formula	case	functional	remark	result
amorphous phase of MgSiO₃	reaction Si-O + NH3 → Si-NH2 + H-O of one molecule with one Si-O bond, one typical scissile bond of 1.62 Å, first coordination shell of the attacked Si: 4 O, of the leaving O: 1 Si, 3 Mg at 80°, 128° and 139° from the bond	rev-vdW-DF2 on r2SCAN+rVV10 geometries	barely checked against measurements; a learned potential made the glass; other bonds change too; probably about 0.2 eV too low, to judge by coupled cluster on molecules; the search is unsure in glasses with a metal; the highest of 3 saddles; counted from a lower form of the glass	TS energy (relative to the isolated molecule and bare glass) 2.66 eV
the aqueous conversion of [Zr(C2H2O3)(OH)2(H2O)3] (pentagonal bipyramidal, singlet, ligand bound by 1 alcohol O and 1 carboxyl O) to [Zr(C2H3O3)(OH)3(H2O)] (octahedral, singlet, ligand bound by 1 alcohol OH and 1 carboxyl O, protonated at coordinated alcohol O)	balanced by liquid water; ligand, in any protonation state: glycolate	ωB97M-V/SMD//B3LYP-D4 with 12 explicit outer waters and a learned potential's vibrations	not checked against measurements; unsure by about 10 kJ/mol	standard free energy change ΔG° at 25 °C 28.0 kJ mol⁻¹
bare Ru(0001) slab	reaction Hf(NEtMe)4 → C12H31HfN4* + H* (by C-H scission; Hf(NEtMe)4 = tetrakis(ethylmethylamido)hafnium) at a full inhibitor layer of aniline (bound by aniline → C6H6N* + ½ H2; 1.9 per nm²), surface cell area 1.57 nm², p = 10 Pa	transition-state theory on rev-vdW-DF2//r2SCAN+rVV10	not checked against measurements; with estimated vibrations	base-10 logarithm of the unimolecular rate constant from the adsorbed state in s⁻¹ at 250 °C 3.2
pristine RuAl (110) facet	C atom (in C5H5Mg; bonded to H, 2 C and Mg; one of 5 alike) of reacted MgCp2 (split into C5H5Mg (on Al and Ru) and C5H5 (on Ru)), coverage 1.00 × 10¹⁴ cm⁻²	r2SCAN ΔSCF on r2SCAN+rVV10 geometries	its lab check passed, but had no case like this; other products may be lower; a charge-transfer final state, so the main line may lie higher	E_B(C 1s) (E_F = 0, calibrated to one experimental line) 284.26 eV